Computed values

[a mean-field microkinetic model on rev-vdW-DF2 (worse than guessing on published processes)] thermal ALD of Rh on Rh(111) from Rh(C2H4)2Cp, then chd, doses: 10 Pa for 2 s then 100 Pa for 10 s, with 5 s purges, chd: 1,3-cyclohexadiene (remark: this model missed its lab check; the model has no sink for the precursor's carbon, so any that stays limits growth; no growth of Rh, with solid C favoured; that may be false, as this functional puts deposition too far uphill; not yet steady): net areal density of Rh atoms added per cycle at 200 °C = 0.043 atoms/nm²